DFT results

OH-terminated amorphous SiO2 (4.1 OH nm⁻²), tetrakis(dimethylamido)titanium adsorbed on a full inhibitor layer of acetic acid (bound by AcOH + OH* → C2H3O2* + H2O; 3.4 per nm²), 1.45 nm² cell; rev-vdW-DF2//r2SCAN+rVV10 (remark: not checked against measurements; one patch of a glass that a learned potential made; the slab has a lower form); molecular adsorption energy (negative if bound) -0.62 eV
ZnInGaO4 [R3m], As dopant on an In site, ordered model, neutral, 1e20 defects/cm³; r2SCAN + T-matrix and Boltzmann transport (remark: this method missed its lab check; the real, disordered material conducts heat much less well); lattice thermal conductivity at 300 K (perpendicular to c) 22.3 W/(m K); lattice thermal conductivity at 300 K (along c) 17.7 W/(m K)